HSE06 ΔSCF on r²SCAN+rVV10 geometries run on 2×1-reconstructed Si(100) slab with both atoms of every dimer singly H-terminated, O atom (in C5H13O2Si; bonded to C and Si; one of 2 alike) of the adsorbed product of the step Si-H* + Si(nPr)(OMe)3 → Si-Si(nPr)(OMe)2* + MeOH, adsorbed at an areal density of 0.85/nm² (remark: its lab check passed, but had no case like this; the product may have lower forms) finished: O 1s core-electron binding energy (CEBE) from the adsorbate-free substrate's vacuum level on a scale anchored to one measured line = 536.66 eV